According to r²SCAN, Nb on the Re site (Nb_Re) in hexagonal rhenium trioxide (ReO3) (space group P6322) (16.7% Nb doping, +1.5% biaxial strain in the (0001) plane) has a density of states within about 0.4 eV of the Fermi energy of 0.248 states/eV per atom.
At the rSCAN level, a neutral Ta vacancy in TaWCN (space group Pmm2) (32-atom cell, from the pure elements) (remark: doubtful: it includes the strain energy of another functional's geometry) shows a ΔEf of 5.95 eV.
According to r2SCAN+rVV10, the (001) facet of rock salt magnesium oxide (film thickness 12.6 Å) has a γ_surf of 1.26 J/m². In the lab, it shows a surface energy of 1.15 J/m² ((001) face, extrapolated to 0 K).
According to PET-MAD-S 1.6 (machine-learned potential), the (110) surface of CsCl-type CsH (space group Pm-3m) (16.3 Å film) has a γ_surf of 0.18 J/m².
According to DFT-LDA, tetragonal ordered Ta0.5Nb0.5C (space group P4/mmm) has a density of states within about 0.2 eV of the Fermi energy of 0.335 states/eV per atom and a Fermi velocity averaged over the Fermi surface of 8.684 10⁵ m/s.
According to GGA-PBEsol, a neutral vacancy on the Th sublattice (V_Th) (6-fold site) in tetragonal Th3Al2 (space group P4/mbm) (periodic cell with 30 atoms) has a density of states within about 0.4 eV of the Fermi energy of 1.137 states/eV per atom.
According to r²SCAN, Sb on the Pb site (Sb_Pb) (next to 1 Se and 5 Te) in tetragonal ordered PbSe0.2Te0.8 (space group I4/mmm) (doped with 10% antimony) has an a-axis length of 4.556 angstrom, a c-axis lattice parameter of 32.45 angstrom, a ⟨dNN⟩ (dopant site, 6-fold coordination) of 3.168 angstrom and a relative change in volume per atom of -0.547 %.
At the GGA-PBEsol level, the (11-20) facet of rhombohedral scandium oxide (Sc2O3) (space group R3m) (film thickness 8.5 Å) shows a mean distance to the closest neighbouring atom of 1.984 angstrom, a slab thickness between the outermost nuclei of 7.372 angstrom and a minimum nearest-neighbour distance of 1.927 angstrom.
At the PBE+D3(BJ) level, trigonal ordered In0.5Ga0.5Se0.5S0.5 (space group P3m1) shows a V/N of 25.3 A^3/atom.
According to GGA-PBEsol, Hf substituting for Nb (site 5 of 6) in Nb2AsP (space group Cm) (16.7% Hf) (remark: doubtful) has a density of states within about 0.4 eV of the Fermi energy of 0.405 states/eV per atom.
At the GGA-PBE level, a (10-10) thin film of RhBi (approx. thickness 7 Å, Sn instead of the outermost Bi) shows a mean distance to the closest neighbouring atom of 2.689 angstrom, a thickness t measured between outermost atomic centres of 5.211 angstrom and a nearest-neighbor distance between a substituted site and the rest of the film of 2.661 angstrom.
At the PBE+D3(BJ) level, a free-standing 2D crystal of monoclinic ordered Sb2Se1.5Te1.5 (space group C2/m) (1L) shows an average electron effective mass of 0.11 mₑ.
According to GGA-PBE, a neutral vacancy on the Al sublattice (V_Al) in orthorhombic aluminum niobate (AlNbO4) (space group Cmmm) (+2% biaxial strain in the (001) plane ({001} in the parent tetragonal cell), 24-atom supercell, referenced to the pure elements) has a ΔEf of 11.48 eV.
At the GGA-PBE level, the (100) facet of monoclinic ordered Ta0.4Nb0.6N (space group C2) (film thickness 15.5 Å) shows a mean distance to the closest neighbouring atom of 2.174 angstrom, a slab thickness between the outermost nuclei of 14.44 angstrom and a minimum nearest-neighbour distance of 1.993 angstrom.
According to MACE-MPA-0+D3(BJ) (machine-learned potential), trigonal NaAg3C2O6 (space group P-3m1) has a V/N of 13.6 A^3/atom.
At the GGA-PBEsol level, CsKSiF6 (space group F-43m) shows an average high-frequency dielectric constant of 1.970, a directionally averaged long-wavelength refractive index of 1.403 and a linear birefringence (e-ray index minus o-ray index) of 0.000.
At the GGA-PBEsol level, tetragonal SrNbRu2Si2 (space group P4mm) shows a density of states within about 0.4 eV of the Fermi energy of 0.786 states/eV per atom.
At the DFT-LDA level, a neutral N interstitial in Ge2SiN4 (space group Cc) (28-atom cell, from the pure elements) (remark: doubtful: it includes the strain energy of another functional's geometry) shows a ΔEf of 3.20 eV.
At the rev-vdW-DF2 level, trigonal ordered W0.25Mo0.75S0.25Te1.75 (space group P3m1) shows a computed energy of the lowest unoccupied state relative to the highest occupied state of 0.000 eV.
At the vdW-DF-cx level, the (001) facet of orthorhombic Fe3Ni2 (space group Immm) (film thickness 13.3 Å) shows a net magnetization of 1.85 μB/atom.
At the GLLB-SC level, beta-GaS (space group P63/mmc) shows a reciprocal of the direction-averaged inverse hole effective mass of 0.471 mₑ.
According to GGA-PBEsol, orthorhombic barium nickel fluoride (BaNiF4) (space group Cmc21) has a net magnetization of 0.33 μB/atom.
At the PBE+D3(BJ) level, ZrTiSn2S8 (space group P2) shows a mean layer spacing of 5.741 angstrom.
According to DFT-LDA, neutral Si on the Ge site (Si_Ge) in monoclinic ordered WGe0.5Si1.5 (space group P2/m) (24-atom cell, chemical potentials of the pure elements) (remark: doubtful: it includes the strain energy of another functional's geometry) has a ΔEf of -0.56 eV.
At the r2SCAN+rVV10 level, a free-standing 2D crystal of orthorhombic titanium oxybromide (TiOBr) (space group Pmmn) (number of layers: 2) (remark: doubtful) shows an energy of cleavage of 0.22 J/m².
According to r²SCAN, a neutral Te-on-Hf antisite in a sheet of Hf2ZrS4Te2 (36-atom cell, from the pure elements) has a ΔEf of 5.02 eV.
According to PET-OMat-S (machine-learned potential), CoNiB (space group Ima2) has a G_VRH of 104.7 GPa, a VRH Young's modulus of 276.5 GPa, a Poisson's ratio (Voigt–Reuss–Hill average) of 0.320, a polycrystalline longitudinal sound velocity of 6.956 km/s, a transverse acoustic velocity vT in polycrystalline form of 3.576 km/s and a Debye temperature from elastic wave velocities of 580.1 K.
At the GGA-PBEsol level, the (001) facet of monoclinic TaNO (space group C2/m) (film thickness 19.2 Å) shows an ionisation energy of 6.10 eV.
According to DFT-LDA, the (11-20) facet of rhombohedral InAlO3 (space group R3c) (film thickness 5.1 Å) has an ionisation energy of 6.72 eV.
At the vdW-DF2 level, CsCl-type LaZn (space group Pm-3m) shows a density of states within about 0.4 eV of the Fermi energy of 0.947 states/eV per atom.
According to GGA-PBE, monoclinic HfZr2TiSO7 (space group C2) (remark: doubtful: it includes the strain energy of another functional's geometry) has a formation energy from the elements of -2.95 eV per atom.
According to PET-MAD-S 1.6 (machine-learned potential), SnS2 (space group Fd-3m) has a V/N of 23.6 A^3/atom.